Simulation summary

- ZnKP (P6₃/mmc): GW (G₀W₀@HSE06) calculated energy gap 2.05 eV
- GaRb₂H₃ (P3̄m1): HSEsol calculated energy gap 1.46 eV